cyclo[C(CH2O)CHCHCHCH]* → cyclo[C(CH2)CHCHCHCH]* + O* on Rh(100) by harmonic transition-state theory on optB88-vdW//rev-vdW-DF2 (remark: the same calculation in rev-vdW-DF2 missed its lab check on barriers) -> log10 of the forward rate coefficient in s⁻¹ at 200 °C 4.3, log10 of the forward rate coefficient in s⁻¹ at 300 °C 6.0, log10 of the forward rate coefficient in s⁻¹ at 400 °C 7.1, log10 of the reverse rate constant in s⁻¹ at 300 °C, per site at unit coverages 1.9
reaction Ir(cyclo[CCH2CH2CHCHCH2CH2CH])(Cp)* → Ir(Cp)* + cyclo[CCH2CH2CHCHCH2CH2CH]* on Ir(100) by harmonic transition-state theory on RPBE//rev-vdW-DF2 (remark: an adsorbate's ring lies on the surface, and has nearly left its metal; the saddle is mainly another motion than the bond's breaking; further bonds break past the saddle) -> log10 of the forward rate coefficient in s⁻¹ at 200 °C 4.8, log10 of the forward rate coefficient in s⁻¹ at 300 °C 6.4, log10 of the forward rate coefficient in s⁻¹ at 400 °C 7.6
SiH2I2(ads) → SiH2I(ads) + I(ads) on WSi2(112) (tetragonal, Si termination, Cl precoverage 8.0 nm⁻²), in-plane cell area 1.24 nm² by harmonic transition-state theory on r²SCAN+rVV10//rev-vdW-DF2 (remark: the same calculation in rev-vdW-DF2 missed its lab check on clean surfaces' barriers; the surface itself rearranges; the layer rearranges into a lower form than its reference; the layer has a lower arrangement that the search missed; counts from the reactant's rearranged layer; the top may be too high, as its layer is in a higher form than the reactant's; may include a further rebuilding of the surface; no saddle, and the path may rise further) -> log10 of the forward rate coefficient in s⁻¹ at 200 °C -17.4, log10 of the forward rate coefficient in s⁻¹ at 300 °C -12.2, log10 of the forward rate coefficient in s⁻¹ at 400 °C -8.6
the reaction Mo(acac)* + O* → Mo* + CH3C(O)2CHC(CH3)O* on Mo(111), acac: acetylacetonate by harmonic transition-state theory on optB88-vdW//rev-vdW-DF2 (remark: the same calculation in rev-vdW-DF2 missed its lab check on barriers; the saddle is only one stage's, and another may be higher; DFT didn't follow the whole path) -> log10(k_f/s⁻¹) at 200 °C, per site at unit coverages -5.1, log10(k_f/s⁻¹) at 300 °C, per site at unit coverages -2.0, log10(k_f/s⁻¹) at 400 °C, per site at unit coverages 0.1, log10 of the reverse rate constant in s⁻¹ at 300 °C, per site at unit coverages 4.1
reaction CH3C(CH2)CH2* → tmm* + H* on Al-terminated Ni2Al3(10-11), tmm: trimethylenemethane by harmonic transition-state theory on r²SCAN+rVV10//rev-vdW-DF2 (remark: the same calculation in rev-vdW-DF2 missed its lab check on barriers) -> log10 of the forward rate coefficient in s⁻¹ at 200 °C 4.5, log10 of the forward rate coefficient in s⁻¹ at 300 °C 6.0, log10 of the forward rate coefficient in s⁻¹ at 400 °C 7.1, log10 of the reverse rate constant in s⁻¹ at 300 °C, per site at unit coverages -0.5
the reaction Ni(CH2CHCH2)2* → Ni(CH2CHCH2)(CH2CHCH)* + H* on Ni-terminated δ-Ni2Si(100) (axes b < a < c) precovered with 7.6 H per nm², 1.05 nm² cell by harmonic transition-state theory on optB88-vdW//rev-vdW-DF2 (remark: the same calculation in rev-vdW-DF2 missed its lab check on clean surfaces' barriers; the layer rearranges into a higher form than its reference, and a lower one may exist; may be too fast, as any rise to the separated fragments isn't counted) -> log10 of the forward rate coefficient in s⁻¹ at 200 °C 3.2, log10 of the forward rate coefficient in s⁻¹ at 300 °C 4.8, log10 of the forward rate coefficient in s⁻¹ at 400 °C 5.9, base-10 logarithm of the reaction probability per incident gas molecule at 300 °C, if not blocked by the layer 0.0
surface reaction Mo(CO)4* → Mo(CO)3* + CO* on tetragonal MoSi2(110) (Mo/Si termination) by harmonic transition-state theory on rev-vdW-DF2 (remark: this method missed its lab check on barriers; a ligand is bound by another atom than usual) -> log10 of the forward rate coefficient in s⁻¹ at 200 °C 11.4, log10 of the forward rate coefficient in s⁻¹ at 300 °C 11.8, log10 of the forward rate coefficient in s⁻¹ at 400 °C 12.1
SiH4* → SiH3* + H* on the Si-terminated NiSi2(111) surface with 7.8 CO/nm² preadsorbed, in-plane cell area 1.15 nm² by harmonic transition-state theory on rev-vdW-DF2 (remark: this method missed its lab check on clean surfaces' barriers; the surface itself rearranges; the layer rearranges into a lower form than its reference; an adsorbed state may be short-lived; the layer has a lower arrangement that the search missed; counts from the reactant's rearranged layer; the top may be too high, as its layer is in a higher form than the reactant's; the layer is metastable; only an estimate, as no saddle converged) -> log10 of the forward rate coefficient in s⁻¹ at 200 °C 5.8, log10 of the forward rate coefficient in s⁻¹ at 300 °C 6.9, log10 of the forward rate coefficient in s⁻¹ at 400 °C 7.7